## 6-layer MoS2 stacked as AbA BcB CaC AbA CaC AbA (anion sites upper case, cation sites lower case), atomic planes listed from the bottom, A/B/C for anions and a/b/c for cations
r2SCAN+rVV10 results
interlayer distance between the facing atomic planes of layers 1 and 2 from the bottom: 3.103 angstrom
interlayer distance between the facing atomic planes of layers 2 and 3 from the bottom: 3.094 angstrom
interlayer distance between the facing atomic planes of layers 3 and 4 from the bottom: 3.093 angstrom
interlayer distance between the facing atomic planes of layers 4 and 5 from the bottom: 3.096 angstrom
interlayer distance between the facing atomic planes of layers 5 and 6 from the bottom: 3.105 angstrom

## 3-layer stack of α-In2Se3-type Ga2Se3 (fourfold side down) in AbBcA BcCaB CaAbC stacking, atomic planes listed from the bottom, A/B/C for anions and a/b/c for cations
r2SCAN+rVV10 results
remark: rough, as the gap is nearly or fully closed
interlayer distance between the facing atomic planes of layers 1 and 2 from the bottom: 3.228 angstrom
interlayer distance between the facing atomic planes of layers 2 and 3 from the bottom: 3.222 angstrom